Simulation summary

We ran r2SCAN meta-GGA on an O atom (bonded to 2 Hf at 2.12 to 2.23 Å and 2 Zr at 2.20 to 2.33 Å; 3.2 Å from the defect's centre; 4.0 Å into the orthorhombic Hf0.5Zr0.5O2 from the electrode's outer plane that the polarization points towards) at interstitial O (1.9 Å into the orthorhombic Hf0.5Zr0.5O2 from the electrode's outer plane that the polarization points towards) in a stack of orthorhombic Hf0.5Zr0.5O2 between W(001) electrodes with 6.0 more O per nm² (remark: one small model of the interface; the stack has a lower, rebuilt form; includes a wider rearrangement of the stack) and found that its q_Bader(O) in the ground state is -1.38 e and its number of screening electrons drawn onto the core-hole atom in states within roughly 1 eV of the Fermi energy is 0.00.

We ran HSE06 hybrid DFT on an O vacancy near the interface of Hf0.5Zr0.5O2/SiO2 on Si(001) (0.1 Å into the amorphous Hf0.5Zr0.5O2 from interface 2, the first interface of SiO2 with Hf0.5Zr0.5O2, at a site bonded to 1 Si + 2 Zr) (remark: one site in one model; the defect moves or rebonds away from this site) and found that its total spin magnetic moment (q = +2) is 0.00 μ_B and its shortest interatomic distance across the vacant site, Si-Zr, for charge state q = +2 is 3.35 Å.

We ran PBEsol ΔSCF on r2SCAN+rVV10 geometries on a Si atom (bonded to 3 Cl and Si, and to N of the surface; one of 2 alike) of intact adsorbed Si2Cl6 on pristine (0001) facet of β-phase Si3N4 (coverage 0.67 per nm²) (remark: not checked against measurements; the surface is metastable, as it has a lower form; partly dissociated, with a bond stretched by over 18%; at best metastable, as a reacted form is lower) and found that its Si 2p3/2 binding energy minus that of Si bonded to 3 Cl and Si in gaseous Si2Cl6 is -1.44 eV.

We ran RPBE ΔSCF on r2SCAN+rVV10 geometries on a surface Si atom (bonded to 3 Co and 2 Si, and to Cl of the adsorbate; level with the adsorbate-free surface's top heavy atom) beside reacted GaCl3 (split into Cl2Ga (on Co and Si) and Cl (on Co and Si)) on Si-terminated bare CoSi2(111) surface (outermost trilayer Si-Co-Si) (coverage 0.91 per nm²) (remark: its lab check passed, but had no case like this; other products may be lower) and found that its Si 2p3/2 core-level binding energy (CLBE, Fermi-level reference, aligned to one measured peak) is 99.75 eV and its Si 2p3/2 binding energy shift relative to the substrate peak is 0.25 eV.

We ran PBEsol on HSE06 geometries on the vacancy–gallium complex (V_O–Ga_Zr) in baddeleyite (zirconia) (charge -2, spin 1/2, on the O site with 3 Zr at a mean 2.09 Å, about C1 symmetry, nucleus: Zr with 6 O at 2.11 to 2.26 Å, with the most spin) (remark: hardly checked against measurements for such a metal; the orbital term is left out, and may be large; the isotropic part lacks core polarization) and found that its ⁹¹Zr anisotropic hyperfine coupling constant b (A∥ = a + 2b) is 9.97 MHz.

We ran ωB97M-V/C-PCM//B3LYP-D4 on the Zr–O scission reaction between HCl and a water-solvated zirconium silicate cluster (Zr(OSiH3)2(OH)-OSiH3) (3 further explicit waters, etchant at 1 mol/L, its parts already together, a path on which the metal first binds the new group) (remark: this method missed its lab check; includes the metal's uptake of water; the metal may hold too few waters; forms with a further bridge, which can be much lower, were left out) and found that its reactant-complex free energy at 25 °C, referenced to the free reactants is -87.3 kJ mol⁻¹, its Gibbs free energy of the first transition state (Zr-Cl bond formation) relative to the separated reactants at 25 °C is -58.4 kJ mol⁻¹, its Gibbs free energy of the first intermediate (bond intact, new non-water ligand on the metal) relative to the separated reactants at 25 °C is -95.9 kJ mol⁻¹, its TS2 free energy vs. free reactants (3 H transfers, 25 °C) is -33.0 kJ mol⁻¹, its free energy of intermediate 2, with the bond unbroken and a new non-aqua ligand on the metal centre, relative to the isolated reactants at 25 °C is -62.6 kJ mol⁻¹ and its Gibbs free energy of TS3 (Zr-O bond cleavage) relative to the separated reactants at 25 °C is -41.6 kJ mol⁻¹.

We ran r2SCAN+rVV10 on polar orthorhombic (Pca21) Hf0.75Zr0.25O2 with Sr on 3.12% of the cation sites and compensating vacancies on 1.56% of the O sites (stress-free, one quasi-random Hf23Zr8SrO63 cell, lowest unconstrained path found for polarization reversal in 32 formula units) and found that its transition-state cell volume normalised by the number of cation sites is 33.33 Å³ and its computed band-gap energy (at the transition state) is 4.19 eV.

When a vanadium-on-indium substitution in InAl7N8 (Cm) (an ordered alloy) is calculated with HSE06 hybrid DFT (remark: this method missed its lab check on levels), the zero-phonon energy for hole capture at a centre of charge 0 is 2.31 eV, the dFC (hole capture, initial charge state 0) is 0.77 eV, the ⟨ħω⟩ (h⁺ capture, initial q = 0) is 88 meV, the lower bound on the HR factor for hole capture at charge 0 is 8.8, the classical energy barrier for hole capture by multiphonon emission at charge 0 is 0.76 eV and the luminescence peak if a centre of charge 0 captures a hole radiatively is 1.53 eV.

When outward hopping of N at the Al termination of Al3Ti(110) (1.4 N atoms/nm², from its most stable site 2.15 to 5 Å deep to that up to 2.15 Å deep) is calculated with RPBE on rescaled rev-vdW-DF2 geometries (remark: not checked against measurements), the effective barrier for the overall process, ZPE not included is 1.12 eV.

We ran r2SCAN + T-matrix on a fluorine-on-carbon substitution (F_C) in 3C-silicon carbide (F-43m) (charge +2, 1 unpaired electron) (remark: not checked against measurements; the defect's scattering is probably a little low; a charged defect's resonance can depend on the cell's size; leaves out scattering by the defect's spin or reorientation; rough, as an atom is too loosely held to be harmonic) and found that its lowest phonon scattering resonance frequency (sharp or broad) from phase-shift analysis is 2.6 THz.

We ran PBEsol on HSE06 geometries on the yttrium–titanium complex (Y_Zr–Ti_Hf) in HZO (Pc) (polar orthorhombic phase, Hf and Zr in alternate (001) planes, charge 0, spin 1/2, about C1 symmetry, nucleus: Zr with 7 O at 1.98 to 2.29 Å, 3.15 Å from the atom with the most spin) (remark: a lower, rearranged state exists) and found that its ∫(ρ↑ − ρ↓) dV over the atom's Voronoi cell is -0.004 electrons.

We ran HSE06 hybrid DFT on a titanium-site vacancy (V_Ti) in anatase titanium dioxide (net spin 2 μB at charge 0 and 1 μB at charge -1, in a metastable form at charge 0) (remark: one charge is never the lowest (negative U); one vibration describes it poorly; from an extrapolated curve; such values missed their lab check) and found that its S (q = 0, from the q = -1 geometry) is 71.

We ran HSE06 on r2SCAN geometries on an O atom (bonded to 1 In and 2 Ga at 1.81 to 2.57 Å) in amorphous In-Ga oxide (In:Ga = 1:5) (defect-free, quenched sample 3) (remark: such values missed their lab check; a learned potential made the glass; the sign means little, as η is near 1) and found that its C_Q(¹⁷O) is 4.92 MHz.

When an intermediate of the gas-phase ligand exchange MoCp2Cl2 + SiH3N(CH3)2 → Mo(N(CH3)2)Cp2Cl + SiH3Cl (singlet, whose only reacting bonds are the old Si-N and the new Mo-N) is calculated with ωB97X-D3(BJ), the distance between the Mo and Cl atoms whose bond is broken in the reaction is 4.01 Å, the bond order (Mayer) of the Mo–Cl bond broken on going from reactants to products is 0.06, the distance between the Si and N atoms whose bond is broken in the reaction is 1.83 Å, the bond order (Mayer) of the Si–N bond broken on going from reactants to products is 0.82, the Mo-N internuclear distance for the bond formed in going from reactants to products is 2.39 Å and the bond order (Mayer) of the Mo–N bond formed on going from reactants to products is 0.41.

We ran HSE06 hybrid DFT on the tin–oxygen complex (Sn_C–O_C) in cubic diamond (carbon) (charge +1, spin 1/2, about Cs symmetry, nucleus: C with 3 C at 1.49 to 1.51 Å, with the most spin) and found that its ¹³C hyperfine tensor eigenvalue with the smallest absolute value is 54.3 MHz, its principal ¹³C hyperfine coupling constant of intermediate magnitude is 55.1 MHz, its A(¹³C) principal value (largest in magnitude) is 274 MHz and its core-polarization contribution to the ¹³C isotropic hyperfine coupling constant is -87.5 MHz.

When bilayer MgI2 (antiparallel, AbC AcB stacking) (sites lettered from the bottom, anions in capitals) is calculated with optB86b-vdW (remark: not checked against measurements; sensitive to the choice of valence shells), the distance from the top atomic plane of the lower layer to the bottom atomic plane of the upper layer is 3.512 Å.

We ran DFT (PBEsol) on B substituting for Si at the coincidence interface of tetragonal MoSi2(110) with N-terminated wurtzite AlN(000-1) (one solute atom per 0.71 nm², matched at 4:9 surface cells, rotated by 0.1°, AlN strained by -2.8% and -3.1%) (remark: the same calculation in r2SCAN missed its lab check; an idealized interface, with no sites tried inside the AlN; the fracture surfaces are metastable; the conductor would break within itself first) and found that its change in Griffith work of interfacial separation per solute atom (Rice-Wang, negative if embrittling), solute on the MoSi2 fracture surface is -0.83 eV.

When a Ga atom (bonded to 5 O; to 4 O without the defect; 3.61 Å from the defect) at interstitial H (charge -1; as H on metal; nearest metals In at 1.8 Å, In at 2.0 Å, Ga at 2.7 Å, Ga at 2.9 Å and Ga at 3.0 Å) in amorphous InGaO_x (In/Ga = 1/2) is calculated with r2SCAN meta-GGA (remark: such values missed their lab check; a learned potential made the glass; usually not the lowest form at this charge), the ⁷¹Ga QCC (C_Q) is -9.5 MHz and the quadrupolar asymmetry is 0.63.

We ran PBEsol on rescaled r2SCAN geometries on a suspended (101)-oriented film, 0.45 nm in thickness, of Al3Hf (I4/mmm) (D022 structure, 5 atomic layers, both faces Al-terminated and cut 0.90 Å above the next Al layer) (remark: this method missed its lab check on elements' work functions) and found that its Φ is 4.02 eV.

When an osmium-on-nickel substitution (Os_Ni) in nickel monoaluminide (Pm-3m) is calculated with RPBE on r2SCAN geometries (remark: not checked against measurements), the Os impurity formation energy, referenced to bulk Os and bulk Ni is 0.56 eV.

We ran HSE06 on r2SCAN geometries on an O atom (bonded to 1 In and 2 Ga; 2.85 Å from the defect) at interstitial H (charge +1; as a hydroxyl; nearest metals Ga at 2.4 Å, Ga at 2.5 Å, Ga at 2.9 Å, Ga at 2.9 Å and In at 3.4 Å) in non-crystalline In–Ga–Zn oxide with [In]:[Ga]:[Zn] = 2:3:1 (remark: such values missed their lab check; a learned potential made the glass) and found that its C_Q(¹⁷O) is 6.32 MHz.

When interstitial carbon (C_i) diffusion in tantalum diboride (P6/mmm) (in the slowest direction, along [001]) is calculated with r2SCAN + harmonic transition-state theory (remark: not checked against measurements; the real crystal is probably full of vacancies, unlike this ideal one; most of the impurity would be trapped at vacancies, so a measured diffusivity would be lower), the log₁₀[D(100 °C)/(m² s⁻¹)] is -17.6, the log₁₀[D(400 °C)/(m² s⁻¹)] is -12.4, the log₁₀[D(800 °C)/(m² s⁻¹)] is -10.1, the Arrhenius activation energy Ea of diffusion at 400 °C is 0.85 eV and the common logarithm of the diffusion frequency factor D₀ in m²/s at 400 °C is -6.1.

When the sodium–sodium complex (Na_Zn–Na_Zn) in wurtzite zinc oxide (in its lowest form at each charge) is calculated with r2SCAN meta-GGA (remark: the pair may not be bound; not checked against measurements), the P_min (q = -2, EF at VBM), lowest principal value of the elastic dipole tensor Pij (P > 0 for expansion) is 7.1 eV, the middle eigenvalue of the elastic dipole tensor, charge state -2, EF at the valence band maximum (positive for lattice expansion) is 9.1 eV and the largest eigenvalue of the defect force-dipole tensor at charge -2, with the Fermi level at the valence band edge (positive when the defect expands the lattice) is 9.1 eV.

We ran r2SCAN meta-GGA on a suspended (110)-oriented film, 0.42 nm in thickness, of OsAl (Pm-3m) (2 atomic layers) and found that its Fermi-level DOS per atom is 1.05 states/(eV atom).